Calculated properties

Nb5V [C2/m], (010) surface, 6.8 Å film | PET-MAD-S 1.6 (machine-learned potential) | surface energy σ: 2.2 J/m²
Sc6Si2C [Fm-3m, #225] | OFR2 | electronic density of states near the Fermi level (within about 0.2 eV): 0.995 states/eV per atom